According to HSE06 with spin-orbit coupling, orthorhombic Rb2Po2O5 [Imm2, #44] has a HSE06 valence-band-edge Rashba constant of 2.66 eV Å, a HSE06 overall share of conduction-band-edge spins along a single axis of 84 %, a direct–fundamental bandgap difference ΔEg in HSE06 with SOC of 0.04 eV, an overall uniaxial spin fraction at the valence band maximum in HSE06 of 57 % and a valley splitting at the valence band maximum (HSE06) of 0.000 meV.

At the HSE06 with spin-orbit coupling level, monoclinic ordered Sb2Te1.5Se1.5 [Cm, #8] shows a HSE06 valence-band-edge Rashba constant of 1.96 eV Å, a HSE06 overall share of conduction-band-edge spins along a single axis of 51 %, a direct–fundamental bandgap difference ΔEg in HSE06 with SOC of 0.00 eV, an overall uniaxial spin fraction at the valence band maximum in HSE06 of 55 % and a valley splitting at the valence band maximum (HSE06) of 0.000 meV.